Relaxed structures from a DFT study of the etch step (*CH2)SiF(CH3)2 + HCl(g) → *CH3 + SiClF(CH3)2(g) (HCl breaking the last Si-C back bond) on α-cristobalite SiO2(101) with 4.9 single silanols per nm²

They can include metastable forms, forms that only their symmetry keeps from distorting, and reference structures, such as a clean host or a free molecule. Many lattices were held, and may come from another functional. Learned potentials proposed many of the starting structures, and made any amorphous part.

A slab (3 C, 1 Cl, 1 F, 24 H, 63 O and 33 Si atoms), relaxed in r2SCAN+rVV10 with the first 40 atoms held:
125
Lattice="12.8567 0 0 -2.0524 12.6918 0 0 0 25" pbc="T T F"
H 7.08 2.814 6
H 3.353 5.987 6
H -0.375 9.16 6
H 8.755 12.333 6
H 1.73 0.184 6.474
H 10.859 3.357 6.474
H 7.132 6.53 6.474
H 3.405 9.703 6.474
O 5.86 1.102 7.332
O 2.133 4.275 7.332
O 11.262 7.448 7.332
O 7.535 10.621 7.332
Si 6.589 2.542 7.355
Si 2.862 5.715 7.355
Si -0.866 8.888 7.355
Si 8.264 12.061 7.355
Si 2.254 0.295 7.843
O 9.267 0.518 7.774
Si 11.383 3.467 7.843
O 5.539 3.691 7.774
Si 7.656 6.64 7.843
O 1.812 6.864 7.774
Si 3.929 9.813 7.843
O 10.941 10.037 7.774
O 0 2.816 7.898
O 9.129 5.989 7.898
O 5.402 9.162 7.898
O 1.675 12.335 7.898
Si 5.232 0.017 8.345
O 2.383 1.84 8.29
Si 1.505 3.19 8.345
O 11.512 5.013 8.29
Si 10.634 6.363 8.345
O 7.785 8.186 8.29
Si 6.907 9.536 8.345
O 4.058 11.358 8.29
O 7.806 2.577 8.414
O 4.078 5.75 8.414
O 0.351 8.923 8.414
O 9.481 12.096 8.414
Si 9.109 1.722 8.845
O 10.409 2.677 8.867
Si 5.379 4.892 8.853
O 6.68 5.849 8.865
Si 1.65 8.064 8.857
O 2.953 9.022 8.866
Si 10.776 11.237 8.851
O -0.771 12.187 8.868
O 5.229 0.626 9.844
O 1.546 3.85 9.813
O 10.663 7.014 9.819
O 6.922 10.176 9.826
O 8.936 1.145 10.347
O 5.21 4.295 10.347
O 10.526 10.67 10.34
O 1.459 7.489 10.355
O 0.177 2.119 11.211
O 9.209 5.346 11.22
Si 4.64 0.416 11.33
Si 0.896 3.571 11.257
Si 9.998 6.762 11.261
O 5.481 8.538 11.284
Si 6.277 9.945 11.285
O 1.827 11.686 11.424
O -0.168 4.737 11.6
O 8.979 7.961 11.61
O 5.279 11.167 11.632
O 3.625 1.623 11.688
Si 9.475 1.375 11.852
Si 5.705 4.532 11.873
Si 1.945 7.668 11.893
O -0.313 10.165 11.943
Si 11.079 10.828 11.854
O 10.945 0.762 12.096
O 7.172 3.905 12.135
O 3.423 7.055 12.101
O 9.571 2.937 12.236
O 5.831 6.102 12.208
O 2.05 9.223 12.313
O -1.615 12.385 12.265
O 5.855 0.487 12.404
Si 12.503 1.094 12.358
O 2.06 3.63 12.375
Si 8.717 4.303 12.363
O 11.164 6.757 12.383
Si 4.96 7.454 12.38
O 7.46 9.974 12.391
Si 1.174 10.579 12.42
Si -0.384 5.874 12.739
O 8.476 0.569 12.848
Si 3.379 2.791 12.788
O 0.903 6.848 12.827
Si 8.762 9.087 12.759
O 10.055 10.054 12.84
Si 5.108 12.287 12.797
O 4.664 3.772 12.851
O -0.134 1.806 13.807
O 8.95 4.973 13.831
O 5.128 8.055 13.877
O 1.079 11.112 13.939
H 9.866 4.954 14.149
H 0.753 1.727 14.188
O 3.003 2.177 14.243
O -0.757 5.155 14.154
H 6.033 8.16 14.2
O 8.395 8.37 14.174
H -0.375 4.284 14.319
H 8.755 7.49 14.333
H 1.714 11.714 14.341
H 7.749 12.61 14.304
H 4.144 10.758 14.422
H 6.786 2.234 14.514
C 4.868 11.583 14.472
H 3.633 1.6 14.695
H 5.809 11.138 14.819
F 4.708 0.264 15.398
Cl 8.343 12.189 15.368
C 7 1.836 15.511
H 8.086 1.848 15.647
Si 6.324 0.127 15.725
H 6.564 2.518 16.247
C 4.397 12.184 17.454
H 3.924 11.203 17.55
H 5.45 12.078 17.732
H 5.982 0.173 18.17

A slab (3 C, 1 Cl, 1 F, 24 H, 63 O and 33 Si atoms), relaxed in r2SCAN+rVV10 with the first 40 atoms held:
125
Lattice="12.8567 0 0 -2.0524 12.6918 0 0 0 25" pbc="T T F"
H 7.08 2.814 6
H 3.353 5.987 6
H -0.375 9.16 6
H 8.755 12.333 6
H 1.73 0.184 6.474
H 10.859 3.357 6.474
H 7.132 6.53 6.474
H 3.405 9.703 6.474
O 5.86 1.102 7.332
O 2.133 4.275 7.332
O 11.262 7.448 7.332
O 7.535 10.621 7.332
Si 6.589 2.542 7.355
Si 2.862 5.715 7.355
Si -0.866 8.888 7.355
Si 8.264 12.061 7.355
Si 2.254 0.295 7.843
O 9.267 0.518 7.774
Si 11.383 3.467 7.843
O 5.539 3.691 7.774
Si 7.656 6.64 7.843
O 1.812 6.864 7.774
Si 3.929 9.813 7.843
O 10.941 10.037 7.774
O 0 2.816 7.898
O 9.129 5.989 7.898
O 5.402 9.162 7.898
O 1.675 12.335 7.898
Si 5.232 0.017 8.345
O 2.383 1.84 8.29
Si 1.505 3.19 8.345
O 11.512 5.013 8.29
Si 10.634 6.363 8.345
O 7.785 8.186 8.29
Si 6.907 9.536 8.345
O 4.058 11.358 8.29
O 7.806 2.577 8.414
O 4.078 5.75 8.414
O 0.351 8.923 8.414
O 9.481 12.096 8.414
Si 9.11 1.722 8.849
Si 5.38 4.893 8.846
O 10.409 2.679 8.864
O 6.68 5.85 8.865
Si 1.65 8.064 8.854
O 2.953 9.02 8.866
Si 10.777 11.237 8.852
O -0.773 12.189 8.867
O 5.242 0.625 9.847
O 1.532 3.831 9.823
O 10.672 7.022 9.814
O 6.907 10.167 9.832
O 8.936 1.157 10.349
O 5.203 4.291 10.335
O 1.456 7.479 10.348
O 10.539 10.662 10.341
O 0.092 2.14 11.228
O 9.182 5.362 11.183
Si 9.983 6.77 11.243
Si 4.587 0.402 11.307
Si 0.858 3.568 11.259
O 5.424 8.562 11.292
Si 6.243 9.96 11.288
O 1.727 11.689 11.308
O 3.594 1.637 11.642
O -0.176 4.765 11.59
O 8.964 7.974 11.575
O 5.27 11.195 11.638
Si 9.416 1.397 11.878
Si 5.685 4.544 11.857
Si 1.923 7.681 11.888
Si 11.041 10.843 11.87
O -0.356 10.183 12.04
O 10.875 0.761 12.145
O 7.152 3.931 12.145
O 3.391 7.058 12.134
O 9.56 2.97 12.229
O 5.804 6.117 12.186
Si 8.701 4.329 12.341
O 2.033 9.246 12.269
O -1.67 12.404 12.261
Si 12.431 1.105 12.373
O 2.014 3.596 12.388
O 11.132 6.761 12.382
Si 4.931 7.465 12.384
O 7.415 9.946 12.405
Si 1.162 10.605 12.379
O 5.724 0.39 12.462
Si -0.405 5.892 12.734
Si 8.731 9.073 12.744
O 8.336 0.674 12.826
Si 3.362 2.787 12.764
O 4.632 3.791 12.827
O 0.868 6.885 12.828
O 9.999 10.073 12.841
Si 5.06 12.299 12.823
O -0.179 1.796 13.832
O 8.934 5.051 13.79
O 5.119 8.034 13.892
O 1.201 11.213 13.884
H 9.837 4.983 14.139
O -0.765 5.163 14.149
O 8.4 8.315 14.149
H 0.707 1.691 14.205
O 3.056 2.161 14.23
H 8.709 7.404 14.232
H 6.028 8.183 14.184
H 2.008 11.643 14.18
H -0.397 4.282 14.295
H 4.234 10.662 14.462
C 4.923 11.513 14.477
H 3.82 1.92 14.769
H 6.509 4.722 14.764
H 5.898 11.132 14.793
H 4.588 12.235 15.226
F 5.485 1.857 15.572
C 6.135 4.587 15.779
H 5.064 4.814 15.791
Cl 8.353 2.281 15.913
Si 6.452 2.88 16.379
H 6.647 5.312 16.419
C 6.137 2.59 18.172
H 6.295 1.54 18.43
H 5.107 2.856 18.43
H 6.808 3.195 18.786

A slab (3 C, 1 Cl, 1 F, 24 H, 63 O and 33 Si atoms), relaxed in r2SCAN+rVV10 with the first 40 atoms held:
125
Lattice="12.8567 0 0 -2.0524 12.6918 0 0 0 25" pbc="T T F"
H 7.08 2.814 6
H 3.353 5.987 6
H -0.375 9.16 6
H 8.755 12.333 6
H 1.73 0.184 6.474
H 10.859 3.357 6.474
H 7.132 6.53 6.474
H 3.405 9.703 6.474
O 5.86 1.102 7.332
O 2.133 4.275 7.332
O 11.262 7.448 7.332
O 7.535 10.621 7.332
Si 6.589 2.542 7.355
Si 2.862 5.715 7.355
Si -0.866 8.888 7.355
Si 8.264 12.061 7.355
Si 2.254 0.295 7.843
O 9.267 0.518 7.774
Si 11.383 3.467 7.843
O 5.539 3.691 7.774
Si 7.656 6.64 7.843
O 1.812 6.864 7.774
Si 3.929 9.813 7.843
O 10.941 10.037 7.774
O 0 2.816 7.898
O 9.129 5.989 7.898
O 5.402 9.162 7.898
O 1.675 12.335 7.898
Si 5.232 0.017 8.345
O 2.383 1.84 8.29
Si 1.505 3.19 8.345
O 11.512 5.013 8.29
Si 10.634 6.363 8.345
O 7.785 8.186 8.29
Si 6.907 9.536 8.345
O 4.058 11.358 8.29
O 7.806 2.577 8.414
O 4.078 5.75 8.414
O 0.351 8.923 8.414
O 9.481 12.096 8.414
Si 9.11 1.723 8.85
Si 10.777 11.238 8.847
O 10.41 2.678 8.864
Si 5.379 4.894 8.857
O 6.682 5.849 8.865
Si 1.644 8.063 8.852
O 2.954 9.014 8.868
O -0.772 12.188 8.868
O 5.239 0.62 9.846
O 1.548 3.845 9.815
O 10.7 7.017 9.812
O 6.925 10.128 9.854
O 1.383 7.478 10.332
O 10.529 10.661 10.332
O 8.948 1.164 10.356
O 5.208 4.334 10.366
O 0.194 2.096 11.211
O 9.238 5.317 11.171
Si 10.029 6.728 11.238
Si 4.644 0.373 11.327
Si 0.909 3.548 11.259
O 5.484 8.499 11.339
Si 6.297 9.894 11.326
O 1.838 11.635 11.375
O -0.163 4.702 11.615
O 8.996 7.921 11.574
O 3.618 1.569 11.693
O 5.332 11.135 11.687
Si 11.101 10.818 11.837
Si 9.476 1.381 11.872
Si 5.698 4.533 11.9
O 3.393 6.971 11.932
Si 1.923 7.626 11.85
O -0.3 10.141 11.92
O 10.947 0.759 12.093
O 7.182 3.929 12.126
O 9.584 2.946 12.27
Si 8.729 4.312 12.343
O 5.793 6.088 12.328
O 2.062 9.174 12.286
O -1.606 12.37 12.257
O 5.838 0.417 12.42
Si 12.504 1.077 12.355
O 2.079 3.602 12.371
O 11.174 6.728 12.377
Si 4.873 7.422 12.394
O 7.477 9.868 12.447
Si 1.196 10.538 12.388
Si -0.377 5.844 12.746
Si 8.827 9.032 12.733
O 8.442 0.617 12.841
Si 3.385 2.744 12.787
O 0.909 6.817 12.825
O 10.075 10.044 12.824
Si 5.132 12.281 12.825
O 4.681 3.71 12.852
O -0.127 1.771 13.813
O 8.96 5.064 13.781
O 4.754 8.049 13.872
O 1.101 11.087 13.901
H 9.865 5.007 14.127
H 8.754 7.265 14.12
H 0.776 1.727 14.163
O 2.992 2.139 14.242
O -0.761 5.137 14.164
O 8.676 8.232 14.164
H -0.386 4.265 14.334
H 1.763 11.651 14.315
H 6.691 2.253 14.546
H 5.471 8.138 14.514
H 4.303 10.716 14.505
C 4.942 11.61 14.519
H 3.603 1.536 14.688
H 5.924 11.269 14.872
F 4.696 0.21 15.378
H 7.69 8.604 15.402
C 6.929 1.859 15.539
Si 6.306 0.129 15.745
H 8.016 1.899 15.654
H 6.488 2.528 16.284
Cl 6.747 8.803 16.32
C 4.346 12.192 17.48
H 3.885 11.204 17.559
H 5.39 12.094 17.792
H 5.898 0.172 18.183

A slab (3 C, 1 Cl, 1 F, 24 H, 63 O and 33 Si atoms), relaxed in r2SCAN+rVV10 with the first 40 atoms held:
125
Lattice="12.8567 0 0 -2.0524 12.6918 0 0 0 25" pbc="T T F"
H 7.08 2.814 6
H 3.353 5.987 6
H -0.375 9.16 6
H 8.755 12.333 6
H 1.73 0.184 6.474
H 10.859 3.357 6.474
H 7.132 6.53 6.474
H 3.405 9.703 6.474
O 5.86 1.102 7.332
O 2.133 4.275 7.332
O 11.262 7.448 7.332
O 7.535 10.621 7.332
Si 6.589 2.542 7.355
Si 2.862 5.715 7.355
Si -0.866 8.888 7.355
Si 8.264 12.061 7.355
Si 2.254 0.295 7.843
O 9.267 0.518 7.774
Si 11.383 3.467 7.843
O 5.539 3.691 7.774
Si 7.656 6.64 7.843
O 1.812 6.864 7.774
Si 3.929 9.813 7.843
O 10.941 10.037 7.774
O 0 2.816 7.898
O 9.129 5.989 7.898
O 5.402 9.162 7.898
O 1.675 12.335 7.898
Si 5.232 0.017 8.345
O 2.383 1.84 8.29
Si 1.505 3.19 8.345
O 11.512 5.013 8.29
Si 10.634 6.363 8.345
O 7.785 8.186 8.29
Si 6.907 9.536 8.345
O 4.058 11.358 8.29
O 7.806 2.577 8.414
O 4.078 5.75 8.414
O 0.351 8.923 8.414
O 9.481 12.096 8.414
Si 9.111 1.722 8.846
Si 10.776 11.237 8.849
O 10.409 2.68 8.865
Si 5.379 4.892 8.852
O 6.68 5.849 8.864
Si 1.65 8.065 8.856
O 2.954 9.021 8.866
O -0.773 12.188 8.868
O 5.231 0.629 9.843
O 1.535 3.841 9.818
O 10.665 7.017 9.818
O 6.916 10.174 9.828
O 8.958 1.142 10.347
O 5.206 4.296 10.345
O 10.523 10.662 10.335
O 1.458 7.49 10.354
O 0.13 2.135 11.225
O 9.195 5.357 11.213
Si 4.618 0.415 11.319
Si 0.876 3.575 11.26
Si 9.99 6.77 11.255
O 5.473 8.543 11.291
Si 6.268 9.952 11.287
O 1.792 11.689 11.385
O -0.172 4.756 11.598
O 8.971 7.971 11.598
O 5.272 11.175 11.632
O 3.606 1.628 11.667
Si 11.068 10.828 11.85
Si 9.455 1.386 11.865
Si 5.695 4.534 11.873
Si 1.939 7.68 11.892
O -0.327 10.165 11.953
O 7.163 3.912 12.139
O 3.414 7.063 12.109
O 10.916 0.76 12.167
O 9.568 2.953 12.226
O 5.817 6.104 12.209
O -1.634 12.39 12.246
O 2.045 9.237 12.303
O 5.81 0.463 12.416
Si 12.487 1.098 12.373
O 2.04 3.623 12.38
Si 8.708 4.314 12.359
O 11.151 6.766 12.383
Si 4.952 7.459 12.386
O 7.451 9.979 12.394
Si 1.164 10.591 12.406
Si -0.392 5.891 12.737
O 8.423 0.607 12.835
Si 3.366 2.786 12.779
O 4.649 3.771 12.845
O 0.892 6.868 12.827
Si 8.752 9.087 12.756
O 10.041 10.061 12.837
Si 5.088 12.293 12.8
O -0.123 1.785 13.828
O 8.943 4.991 13.824
O 5.123 8.056 13.884
O 1.083 11.144 13.919
H 9.859 4.97 14.143
H 0.774 1.716 14.187
O 2.994 2.162 14.231
O -0.764 5.171 14.153
H 6.028 8.171 14.204
O 8.395 8.358 14.167
H 8.234 12.434 14.155
H -0.359 4.315 14.334
H 8.734 7.465 14.302
H 1.737 11.726 14.319
H 4.179 10.735 14.44
C 4.877 11.583 14.477
H 6.805 2.244 14.553
H 3.631 1.594 14.686
H 5.84 11.178 14.809
Cl 8.455 11.965 15.333
F 4.72 0.28 15.397
C 7.044 1.817 15.533
H 8.134 1.787 15.622
Si 6.332 0.122 15.732
H 6.662 2.496 16.301
C 4.378 12.172 17.461
H 3.898 11.194 17.551
H 5.427 12.056 17.753
H 5.958 0.163 18.172

A slab (3 C, 1 Cl, 1 F, 24 H, 63 O and 33 Si atoms), relaxed in r2SCAN+rVV10 with the first 40 atoms held:
125
Lattice="12.8567 0 0 -2.0524 12.6918 0 0 0 25" pbc="T T F"
H 7.08 2.814 6
H 3.353 5.987 6
H -0.375 9.16 6
H 8.755 12.333 6
H 1.73 0.184 6.474
H 10.859 3.357 6.474
H 7.132 6.53 6.474
H 3.405 9.703 6.474
O 5.86 1.102 7.332
O 2.133 4.275 7.332
O 11.262 7.448 7.332
O 7.535 10.621 7.332
Si 6.589 2.542 7.355
Si 2.862 5.715 7.355
Si -0.866 8.888 7.355
Si 8.264 12.061 7.355
Si 2.254 0.295 7.843
O 9.267 0.518 7.774
Si 11.383 3.467 7.843
O 5.539 3.691 7.774
Si 7.656 6.64 7.843
O 1.812 6.864 7.774
Si 3.929 9.813 7.843
O 10.941 10.037 7.774
O 0 2.816 7.898
O 9.129 5.989 7.898
O 5.402 9.162 7.898
O 1.675 12.335 7.898
Si 5.232 0.017 8.345
O 2.383 1.84 8.29
Si 1.505 3.19 8.345
O 11.512 5.013 8.29
Si 10.634 6.363 8.345
O 7.785 8.186 8.29
Si 6.907 9.536 8.345
O 4.058 11.358 8.29
O 7.806 2.577 8.414
O 4.078 5.75 8.414
O 0.351 8.923 8.414
O 9.481 12.096 8.414
Si 9.102 1.721 8.842
Si 5.38 4.892 8.848
O 10.41 2.67 8.868
O 6.681 5.849 8.864
Si 1.652 8.066 8.852
O 2.953 9.023 8.866
Si 10.776 11.237 8.856
O -0.772 12.189 8.867
O 5.226 0.63 9.843
O 1.554 3.825 9.826
O 10.684 6.998 9.829
O 6.942 10.184 9.821
O 8.862 1.153 10.335
O 5.207 4.292 10.337
O 1.475 7.476 10.347
O 10.546 10.676 10.352
O 9.282 5.274 11.213
Si 4.667 0.429 11.343
O 0.225 2.11 11.295
Si 0.95 3.555 11.292
Si 10.04 6.705 11.273
O 5.527 8.512 11.25
Si 6.312 9.924 11.279
O 1.838 11.708 11.447
O -0.122 4.722 11.629
O 9.003 7.881 11.645
O 5.299 11.126 11.644
O 3.669 1.637 11.729
Si 9.482 1.316 11.815
Si 5.747 4.521 11.846
O 10.949 0.667 11.884
Si 2.002 7.676 11.867
O -0.282 10.171 11.947
Si 11.098 10.814 11.872
O 7.209 3.861 12.058
O 3.474 7.046 12.067
O 5.899 6.091 12.18
O 9.609 2.866 12.264
Si 8.748 4.235 12.339
O 2.098 9.231 12.269
O -1.636 12.358 12.336
O 5.906 0.48 12.391
Si 12.453 1.054 12.36
O 2.12 3.645 12.4
O 11.2 6.685 12.406
Si 5.015 7.433 12.352
O 7.501 9.933 12.377
Si 1.209 10.577 12.424
Si -0.3 5.877 12.748
O 8.523 0.507 12.848
Si 3.437 2.808 12.834
O 0.967 6.87 12.827
Si 8.791 9.037 12.766
O 10.095 9.985 12.837
Si 5.132 12.253 12.801
O 4.72 3.797 12.853
O 8.918 4.919 13.813
O 5.174 8.037 13.849
O 12.486 1.673 13.853
H 12.419 2.626 13.975
O 1.165 11.032 13.969
H 9.787 4.83 14.223
O -0.546 5.147 14.195
H 6.077 8.147 14.177
O 8.411 8.338 14.188
O 3.132 2.254 14.312
H 8.729 7.438 14.325
H 1.664 11.768 14.338
H 7.728 12.513 14.29
H 4.117 10.749 14.408
H 6.826 2.206 14.522
C 4.867 11.55 14.472
H 3.745 1.653 14.75
H 5.792 11.076 14.82
H 0.139 5.251 14.861
Cl 8.334 12.016 15.317
F 4.734 0.26 15.411
C 7.051 1.796 15.511
H 8.139 1.78 15.627
Si 6.346 0.099 15.729
H 6.646 2.484 16.26
C 4.42 12.162 17.461
H 3.947 11.181 17.561
H 5.473 12.055 17.74
H 6.002 0.153 18.173

A slab (3 C, 1 Cl, 1 F, 24 H, 63 O and 33 Si atoms), relaxed in r2SCAN+rVV10 with the first 40 atoms held:
125
Lattice="12.8567 0 0 -2.0524 12.6918 0 0 0 25" pbc="T T F"
H 7.08 2.814 6
H 3.353 5.987 6
H -0.375 9.16 6
H 8.755 12.333 6
H 1.73 0.184 6.474
H 10.859 3.357 6.474
H 7.132 6.53 6.474
H 3.405 9.703 6.474
O 5.86 1.102 7.332
O 2.133 4.275 7.332
O 11.262 7.448 7.332
O 7.535 10.621 7.332
Si 6.589 2.542 7.355
Si 2.862 5.715 7.355
Si -0.866 8.888 7.355
Si 8.264 12.061 7.355
Si 2.254 0.295 7.843
O 9.267 0.518 7.774
Si 11.383 3.467 7.843
O 5.539 3.691 7.774
Si 7.656 6.64 7.843
O 1.812 6.864 7.774
Si 3.929 9.813 7.843
O 10.941 10.037 7.774
O 0 2.816 7.898
O 9.129 5.989 7.898
O 5.402 9.162 7.898
O 1.675 12.335 7.898
Si 5.232 0.017 8.345
O 2.383 1.84 8.29
Si 1.505 3.19 8.345
O 11.512 5.013 8.29
Si 10.634 6.363 8.345
O 7.785 8.186 8.29
Si 6.907 9.536 8.345
O 4.058 11.358 8.29
O 7.806 2.577 8.414
O 4.078 5.75 8.414
O 0.351 8.923 8.414
O 9.481 12.096 8.414
Si 9.11 1.722 8.846
O 10.409 2.679 8.866
Si 5.379 4.892 8.852
O 6.68 5.849 8.865
Si 1.65 8.065 8.857
O 2.953 9.021 8.866
Si 10.776 11.237 8.85
O -0.772 12.188 8.868
O 5.23 0.63 9.842
O 1.539 3.846 9.816
O 10.664 7.017 9.817
O 6.92 10.175 9.827
O 8.947 1.144 10.347
O 5.207 4.296 10.346
O 10.527 10.665 10.337
O 1.46 7.49 10.355
O 0.151 2.131 11.222
O 9.204 5.352 11.215
Si 4.628 0.419 11.324
Si 0.885 3.576 11.259
Si 9.993 6.768 11.257
O 5.477 8.541 11.287
Si 6.273 9.95 11.285
O 1.806 11.692 11.404
O -0.17 4.752 11.599
O 8.973 7.967 11.604
O 5.275 11.172 11.629
O 3.615 1.63 11.675
Si 9.464 1.381 11.86
Si 5.7 4.534 11.873
Si 1.943 7.677 11.893
Si 11.074 10.829 11.852
O -0.319 10.167 11.954
O 10.93 0.762 12.134
O 7.168 3.911 12.136
O 3.419 7.061 12.107
O 9.568 2.946 12.232
O 5.824 6.104 12.208
O 2.05 9.234 12.305
O -1.624 12.389 12.252
O 5.833 0.478 12.407
Si 12.494 1.096 12.367
O 2.05 3.63 12.377
Si 8.713 4.311 12.36
O 11.157 6.767 12.381
Si 4.957 7.458 12.384
O 7.455 9.978 12.393
Si 1.171 10.589 12.414
Si -0.388 5.888 12.738
O 8.451 0.586 12.842
Si 3.371 2.791 12.783
O 4.657 3.773 12.849
O 0.897 6.863 12.828
Si 8.756 9.088 12.758
O 10.047 10.059 12.838
Si 5.097 12.291 12.796
O -0.129 1.789 13.822
O 8.947 4.987 13.826
O 5.129 8.056 13.881
O 1.09 11.13 13.931
H 9.864 4.97 14.143
H 0.765 1.72 14.189
O 2.995 2.171 14.235
O -0.763 5.17 14.154
H 6.035 8.169 14.2
O 8.396 8.364 14.17
H 8 12.476 14.22
H -0.361 4.312 14.334
H 8.736 7.472 14.309
H 1.73 11.733 14.325
H 4.152 10.746 14.423
H 6.813 2.241 14.55
C 4.866 11.58 14.47
H 3.631 1.603 14.692
H 5.817 11.15 14.808
Cl 8.404 11.991 15.341
F 4.72 0.29 15.394
C 7.051 1.813 15.529
H 8.141 1.78 15.619
Si 6.332 0.121 15.727
H 6.672 2.494 16.297
H 3.884 11.198 17.546
C 4.376 12.17 17.456
H 5.423 12.042 17.748
H 5.963 0.167 18.166
